clean (111)-oriented Cu₂O surface, C atom (bonded to 3 C and Ru; one of 2 alike) of intact adsorbed Ru(EtCp)2, adsorbate coverage of 0.81 per nm² by HSE06 ΔSCF on r2SCAN+rVV10 geometries (remark: its lab check passed, but had no case like this; another termination may be more stable; the surface is metastable, as it has a lower form; less sure, as electrons probably drifted into a level that the hole pulls down) -> core-level C 1s binding energy (from the vacuum level of the adsorbate-free surface, calibrated to one measured line) 290.39 eV
clean β-Ga₂O₃(010) surface, surface Ga atom (bonded to 3 O, and to I of the adsorbate; 0.1 Å below the adsorbate-free surface's top heavy atom; one of 2 alike) beside reacted SiH2I2 (split into SiH2 (on O) and 2 × I (on Ga)), adsorbate coverage of 0.73 per nm² by HSE06 ΔSCF on r2SCAN+rVV10 geometries (remark: its lab check passed, but had no case like this; the surface is metastable, as it has a lower form; its calibration, in a metal, may not carry over; other products may be lower) -> core-level Ga 2p3/2 binding energy (from the vacuum level of the adsorbate-free surface, calibrated to one measured line) 1123.64 eV
α-Al₂O₃ (R3̄c), Hᵢ-C_O associate, total magnetization (μB): 0 for q = +3, 1 for q = +2, metastable minimum for q = +2 by HISS (remark: it has rearranged away from the named sites; one charge is never the lowest (negative U); such values missed their lab check) -> vertical emission energy if radiative (electron capture at charge +3) 1.61 eV, vertical photoionization energy (electron release from charge +2) 9.38 eV, vertical emission energy if radiative (hole capture at charge +2) 0.07 eV, vertical photoionization energy (hole release from charge +3) 7.83 eV
fluorinated monoclinic HfO₂(1̄11) surface at a F coverage of 18.3 nm⁻², reaction HfBr* + F* + SiBr4(g) → HfBr2* + SiFBr3(g) at a top Hf atom (originally bonded to 6 F; already out on the surface, 6.3 Å from its lattice site), surface: rebuilt, cell area: 1.31 nm² by rev-vdW-DF2//r2SCAN+rVV10 (remark: not checked against measurements; the surface has many rebuilt forms, and lower ones may exist; the surface is metastable, as it has a lower form) -> reaction energy of the ligand's uptake -0.19 eV
wurtzite AlN co-doped with Zn (8.33% of cation sites) and Zr (8.33% of cation sites), (0001) film, in-plane biaxial strain +3%, a single quasi-random Al₄₀Zn₄Zr₄N₄₈ configuration, best (lowest) unconstrained path found for reversing P in 48 f.u. by HSE06 on r2SCAN+rVV10 geometries (remark: not checked against measurements) -> switching barrier 65.8 meV per formula unit
an N vacancy near the interface of SiO2 on Si3N4 (model 2), 2.2 Å into the amorphous Si3N4 from interface 2, at a site bonded to 3 Si, Fermi level at the VBM of amorphous Si3N4, against N2 molecules by DFT-r2SCAN (remark: one site in one model; the defect moves or rebonds away from this site; not checked against measurements) -> formation energy (charge -3) 13.10 eV
non-crystalline In-Ga oxide of metal composition In:Ga = 3:1, In atom (bonded to 6 O; 1.88 Å from the defect) at an O vacancy (charge +2; the missing O was bonded to 3 In and 1 Ga; nearest metals In at 1.9 Å, In at 2.2 Å, Ga at 2.4 Å, In at 2.6 Å and In at 3.3 Å) by DFT-r2SCAN (remark: not checked against measurements; a learned potential made the glass; without the cell's charged background, about 0.2 eV higher per unit of positive charge; with the core hole its sign may differ) -> initial-state In 1s binding-energy shift (relative to its element's mean in the defect-free film) 0.73 eV, initial-state In 1s binding-energy shift (relative to the same atom without the defect) 0.80 eV
diamond cubic Si (Fd-3m), Bi on Si's site next to Zn on Si's site, charge 0, spin 1/2, about Cs symmetry, nucleus: Si with 3 Si at 2.33 to 2.34 Å and 1 Zn at 2.44 Å, with the most spin by r2SCAN on HSE06 geometries (remark: probably depends on the cell's size) -> net spin on the atom (in its Voronoi cell) 0.188 electrons
Si0.5Ge0.5(100), with OH on each dimer's Si and H on its Ge, on alternate sides of the row, band of the symmetric C-H stretch of CH3 bonded to Si (3 modes per cell) at the reacting site after the step O-H* + SiMe3(NMe2) → O-SiMe3* + HNMe2, 1.2 nm² cell by rev-vdW-DF2 (remark: not checked against measurements; one random arrangement of the alloy; the product may have lower forms) -> infrared intensity (per cell, field normal to the surface) 3.2 km/mol
P_In near the pseudomorphic In₀.₅Ga₀.₅As/InP(001) heterointerface, 6.8 Å inside the InP layer from interface no. 1, 4-fold P coordination by DFT-HSE06 (remark: one site in one model; one charge is only metastable; this method missed its lab check) -> transition level above valence band of In0.5Ga0.5As (+1/0) 0.59 eV, transition level below conduction band of In0.5Ga0.5As (+1/0) -0.07 eV, transition level above valence band of InP (+1/0) 1.05 eV, transition level below conduction band of InP (+1/0) 0.27 eV, transition level above valence band of In0.5Ga0.5As (0/-1) 1.27 eV, transition level below conduction band of In0.5Ga0.5As (0/-1) -0.75 eV
amorphous hydrogenated silicon carbonitride (a-SiCN:H) containing 21 at.% hydrogen (Si₄₆N₃₂C₂₆H₂₈ model), reaction Si-H + H2 → Si-H + H2 of one molecule with one Si-H bond, scission of one typical 1.49 Å bond, first shell of attacked Si: 1 H + 1 N + 2 C, of departing H: 1 Si by transition-state theory on r2SCAN+rVV10 (remark: not checked against measurements; the glass is a bond-switching model; other bonds change too; this glass's gap and easiest reactions may be those of defects; may be several orders of magnitude too high; no tunnelling or back reaction) -> log10 of the rate constant in s⁻¹ (once the molecule is beside the bond, 25 °C) -27.9, log10 of the rate per bond in s⁻¹ (in equilibrium with the gas at 1 bar, 25 °C) -36.7
amorphous oxide with a metal composition of In:Ga:Zn = 1:3:6, Zn atom (bonded to 4 O at 1.91 to 2.08 Å), defect-free, melt-quenched sample 6 by HSE06 on r2SCAN geometries (remark: such values missed their lab check; a learned potential made the glass) -> quadrupole coupling C_Q of ⁶⁷Zn -24.0 MHz
non-crystalline In-Zn oxide of metal composition In:Zn = 2:1, In atom (bonded to 5 O and 1 H; to 5 O without the defect; 2.04 Å from the defect) at an O vacancy holding one H (charge -1; as H on metal; the missing O was bonded to 4 In; nearest metals In at 1.7 Å, In at 2.4 Å, In at 2.5 Å, In at 2.5 Å and Zn at 2.8 Å) by HSE06 on r2SCAN geometries (remark: such values missed their lab check, which had only other elements; a learned potential made the glass; it may ionize in a larger cell; metals trap two of the electrons, and in HSE06 such forms are almost never as stable as charge +1; includes a lasting rearrangement of the glass) -> quadrupole coupling C_Q of ¹¹⁵In 322 MHz
TaBr adsorbed on Si-terminated TaSi2(10-12) precovered with 15.7 Si per nm², 1.53 nm² cell by r2SCAN+rVV10//rev-vdW-DF2 (remark: the same calculation in rev-vdW-DF2 missed its lab check on clean surfaces; the layer has a lower arrangement that the search missed; the layer is metastable) -> formation energy (against Ta(s), HBr(g) and H2(g)) -2.68 eV
NiAl (Pm-3m), randomly placed Re atoms on Ni sites, 2.8 per 100 lattice sites, or 6% of the Ni sites by DFT-PBEsol -> density of states at the Fermi level 0.42 states/(eV atom)
(101̄4) surface of MnCl₂, reaction Mn(PF3)* + 2 Cl* → Mn vacancy + MnCl2(PF3)(g) at a top Mn atom (originally bonded to 5 Cl), 1.58 nm² supercell by r2SCAN+rVV10 (remark: not checked against measurements) -> desorption energy of the etch product 2.92 eV
reaction SiCl₂I₂* → SiClI₂* + Cl* on Si-terminated ZrSi₂(021) (axes c < a < b) by r2SCAN+rVV10//rev-vdW-DF2 (remark: the same calculation in rev-vdW-DF2 missed its lab check; the path may rise further; only an estimate, as no saddle converged) -> activation barrier from the adsorbed reactant 0.15 eV, energy of the transition state relative to the gas-phase reactant -0.47 eV
amorphous In-Zn oxide (In:Zn = 1:2), O atom (bonded to 3 In and 1 Zn; 2.71 Å from the defect) at an O vacancy holding two H (charge +2; as one H on metal and a hydroxyl; the missing O was bonded to 1 In and 3 Zn; nearest metals Zn at 1.7 Å, In at 1.9 Å, Zn at 2.2 Å, Zn at 2.7 Å and In at 3.3 Å) by DFT-r2SCAN (remark: not checked against measurements; a learned potential made the glass; without the cell's charged background, about 0.2 eV higher per unit of positive charge; with the core hole its sign may differ) -> initial-state O 1s binding-energy shift (relative to its element's mean in the defect-free film) 0.30 eV, initial-state O 1s binding-energy shift (relative to the same atom without the defect) 0.08 eV
silicon vacancy near the interface of HfO₂/SiO₂ on the (001) surface of Si, upper Si(001)/SiO₂ interface 1, 3.0 Å into the Si, site with 4 Si bonding partners, EF at the VBM of Si, against Si by DFT-r2SCAN (remark: one site in one model; a nearby site is lower; a lower state of another sort isn't counted; not converged with the cell's size; not checked against measurements) -> formation energy (charge +1) 4.04 eV
zirconium nitride ZrN (Fm3̄m), cleavage along the (110) plane, zirconium and nitrogen in the top layer of each fracture surface, split between planes spaced 1.62 Å apart by DFT-r2SCAN (remark: not checked against measurements; r2SCAN probably overstates the clean faces' magnetism) -> relaxed work of separation (both faces together, in the 1×1 cell) 5.48 J/m², rigid work of separation (both faces together, unrelaxed) 6.00 J/m², peak traction (in rigid separation) 40.6 GPa, opening at the peak traction 0.6 Å, rigid work of separation per broken bond 1.39 eV
vapor-phase conversion of Nb(CH₃)₃Cl₂ and NH₂ into Nb(CH₂)(CH₃)₂Cl₂ and NH₃ by an abstraction mechanism by r2SCAN-D4//ωB97X-D3(BJ) (remark: the same calculation in ωB97M-V missed its lab check on transition metals' reaction enthalpies; a species has a lower, rearranged form) -> reaction enthalpy at 298 K -44.4 kJ/mol
Pca2_1 Hf₀.₅Zr₀.₅O₂(111) ferroelectric capacitor with Ir(111) electrodes under short-circuit boundary conditions, 6 cation planes thick, ordered alloy, fcc Ir strained to fit the film, abrupt single-domain model, polarization counted from cubic fluorite, with 1 O added for each outermost cation at its top interface by TASK on r2SCAN+rVV10 geometries (remark: not checked against measurements; such voltages were far off in lab checks, mostly with the wrong sign) -> built-in voltage (top electron barrier minus bottom, at zero displacement field) 1.11 V
Mn at the Σ3 (110) twist grain boundary in bcc Mo, substituting for Mo, 1.19 solute atoms per nm² by r2SCAN + Landauer transport (remark: this method missed its lab check on pure metals' clean boundaries; the functionals differ widely on the added resistance; what a magnetic solute adds depends strongly on the functional; the functionals differ on the solute's moment; may not be converged) -> specific resistance of one spin channel alone (spin up) 1.70 fΩ m², specific resistance of one spin channel alone (spin down) 1.68 fΩ m²
ruthenium silicide RuSi (Pm3̄m), K_Ru, element-rich limits at μi = μi(pure element) or where a vacancy formation energy reaches zero, other compounds neglected by optB86b-vdW on r2SCAN geometries (remark: not checked against measurements; may not be converged with the cell's size) -> solution energy (Ru-rich, K from bulk K) 6.47 eV, solution energy (Si-rich, K from bulk K) 5.87 eV
hydroxylated monoclinic ZrO2(-111), with 4.5 bridging OH per nm², C atom (bonded to 3 H and N; one of 6 alike) of intact adsorbed ZrCp(NMe2)3, coverage 0.75 per nm² by HSE06 ΔSCF on r2SCAN+rVV10 geometries (remark: not checked against measurements; partly dissociated, with a bond stretched by over 18%; a bond of the surface opens) -> core-level C 1s binding-energy shift (relative to C bonded to 3 H and N in gaseous ZrCp(NMe2)3) -1.11 eV
Si-N bond breaking at SiF₂-NH of the SiF₂NH(SiH₂NH) ring, a model cluster for silicon nitride, by HF in the presence of H₃O⁺ in water, 3 more waters included explicitly, 1 mol dm⁻³ etchant with its components already associated, proceeds associatively by LC-ωPBE-D3(BJ)/SMD//B3LYP-D4 (remark: this method missed its lab check; rough, as its top isn't a saddle; ωB97M-V's Si-N barriers are far below those from measured etch rates) -> Gibbs energy barrier at 25 °C (largest rise from the reactants or any minimum reached first) 30.1 kJ/mol, log10 of the Eyring rate per bond in s⁻¹ (25 °C, 1 mol/L of preassociated etchant) 7.5
nickel silicide Ni₂Si (Pnma), Moᵢ by optB86b-vdW on r2SCAN geometries (remark: not checked against measurements; it pushes an atom of Ni off its site) -> solution energy (against bulk Mo) 3.62 eV
HfSiO4 (I41/amd), Br migration by the interstitial mechanism, path: the lowest for long-range travel along one line, charge +1 by DFT-r2SCAN (remark: a rival form or path lies close; not checked against measurements) -> lowest principal value of the saddle's elastic dipole less the ground state's orientation average (positive if it expands the crystal) -6.9 eV, middle principal value of the saddle's elastic dipole less the ground state's orientation average (positive if it expands the crystal) 0.3 eV, highest principal value of the saddle's elastic dipole less the ground state's orientation average (positive if it expands the crystal) 20.0 eV
wurtzite AlN (P63mc), Y on Al's site next to a vacancy of Al, charge -1, spin 1, about Cs symmetry, nucleus: Al with 4 N at 1.86 to 1.89 Å, 1.86 Å from the atom with the most spin, mean of 2 alike by PBEsol on HSE06 geometries (remark: the isotropic part lacks core polarization) -> isotropic ²⁷Al hyperfine coupling a -11.5 MHz, axial ²⁷Al hyperfine coupling b (A∥ = a + 2b) 0.35 MHz
Ru(0001), with a full layer of H in fcc hollows, N atom (in C8H23N2Si; bonded to H, 2 C and Si) of reacted SiH2(NEt2)2 (turned into C8H23N2Si (with H from the slab, on Ru)), coverage 0.63 per nm² by RPBE ΔSCF on r2SCAN+rVV10 geometries (remark: its lab check passed, but had no case like this; other products may be lower) -> core-level N 1s binding energy (from the Fermi level, calibrated to one measured line) 400.87 eV
amorphous In-Ga-Zn oxide (In:Ga:Zn = 2:3:1), O atom (bonded to 1 In and 2 Ga at 1.84 to 2.15 Å) (the lower in coupling of 2 such), defect-free, quenched sample 7 by DFT-r2SCAN (remark: such values missed their lab check; a learned potential made the glass) -> quadrupole coupling C_Q of ¹⁷O 4.35 MHz, field-gradient asymmetry η 0.83
Ga–P bond oxidation in Ga(OH)₂(H₂O)-PH₂ (GaP cluster model) by aqueous H₂O₂, 6 extra explicit H2O, [etchant] = 1 M, multistep oxidation pathway by ωB97M-V/SMD//B3LYP-D4 (remark: this method missed its lab check; includes the metal's uptake of water; the metal may hold too few waters) -> electronic energy of the reactant complex relative to the separated reactants -67.8 kJ/mol, electronic energy of the first transition state relative to the separated reactants (Ga-O forms) -12.2 kJ/mol, electronic energy of the first intermediate relative to the separated reactants (with the bond whole and a new group other than water on the metal) -71.4 kJ/mol, electronic energy of the second transition state relative to the separated reactants (H transfer) 19.4 kJ/mol, electronic energy of the second intermediate relative to the separated reactants (with the bond whole and a new group other than water on the metal) -49.0 kJ/mol, electronic energy of the product complex relative to the separated reactants -416.3 kJ/mol